Simulation summary

Ag3Hg2 (space group C2/m) / DFT-HSE06 / calculated band gap: 0.0 eV